Simulation summary

Task: estimate the PBE+D3(BJ) result for neutral antisite C on the Ge sublattice in C1 Ge1 Si2 [P4̄m2, no. 115] (simulation box of 32 atoms).
Answer: density of states within about 0.4 eV of the Fermi energy 0.164 states/eV per atom

Task: estimate the r²SCAN result for the tantalum titanium carbide Ta₂TiC₃ [Immm, no. 71].
Answer: density of states within about 0.4 eV of the Fermi energy 0.287 states/eV per atom

Task: estimate the GGA-PBE result for a Zn-for-Pt substitution in cubic PtBi₂ (dopant: Zn, 12.5%).
Answer: density of states within about 0.4 eV of the Fermi energy 0.452 states/eV per atom

Task: estimate the SCAN result for a neutral Co vacancy in CoPd3 [Pm-3m] (32-atom cell) (remark: doubtful: the cells may be in different spin or electronic states, so their differences needn't come from the stated change).
Answer: density of states within about 0.4 eV of the Fermi energy 0.946 states/eV per atom, DOS spin polarization near E_F -49.00 %, net spin magnetic moment per cell 23.54 Bohr magnetons and maximum site-projected spin moment 2.348 Bohr magnetons

Task: estimate the vdW-DF-cx result for Sc substituting for Hf in C14 HfAl2 [P63/mmc] (1 in 12).
Answer: density of states within about 0.4 eV of the Fermi energy 0.384 states/eV per atom

Q: What does r2SCAN+rVV10 give for neutral antisite Mg on the Cu sublattice in S-phase MgCuAl₂ (simulation box of 32 atoms)?
A: The density of states within about 0.4 eV of the Fermi energy is 0.246 states/eV per atom.

Q: What does r²SCAN give for P substituting for Se (3-fold site) in GeSc2Se2Te2 [R3m] (1 in 8)?
A: The density of states within about 0.4 eV of the Fermi energy is 0.116 states/eV per atom.

Task: estimate the r²SCAN result for intermetallic TiNbCo₄ [F4̄3m, no. 216].
Answer: density of states within about 0.4 eV of the Fermi energy 1.186 states/eV per atom, DOS spin polarization near E_F 4.85 % and maximum site-projected spin moment 1.485 Bohr magnetons

Task: estimate the DFT-LDA result for a Sn-for-Sb substitution in lithium ruthenium antimonide Li₂RuSb₂ [Cmcm, no. 63] (dopant: Sn, 12.5%).
Answer: density of states within about 0.4 eV of the Fermi energy 0.505 states/eV per atom

Q: What does GGA-PBEsol give for intermetallic Fe₂Pt₂NiPd [P1, no. 1]?
A: The density of states within about 0.4 eV of the Fermi energy is 0.941 states/eV per atom, the DOS spin polarization near E_F is -48.97 % and the maximum site-projected spin moment is 3.016 Bohr magnetons.

Task: estimate the GGA-PBE result for the barium iron tantalum oxide Ba₂FeTaO₆ [P4/mmm, no. 123] (remark: not the ground state).
Answer: density of states within about 0.4 eV of the Fermi energy 0.194 states/eV per atom, DOS spin polarization near E_F -48.83 % and maximum site-projected spin moment 3.480 Bohr magnetons

Q: What does GGA-PBE give for a neutral Rb vacancy (next to 1 As, 3 P and 7 Rb) in As1 P1 Rb6 [P6̄m2, no. 187] (simulation box of 24 atoms)?
A: The density of states within about 0.4 eV of the Fermi energy is 0.363 states/eV per atom.